Computed values

crystal  symmetry  method  result
Y3SbO3  C2/m  r2SCAN  mean atomic volume 19 Å3/atom
Ga2Zn4Mg  P-1  r2SCAN  K0 61 GPa
Zn2RuY2  Immm  r2SCAN  lightness (L*) 75; CIELAB a* 2; CIELAB b* (+ yellow, − blue) 0.00; CIELAB chroma C* 2
Zn2Te3O7(TeO3)  Pnma  r2SCAN  calculated smallest valence-to-conduction band separation at the same k-point 3.20 eV; calculated band gap with SOC 3.15 eV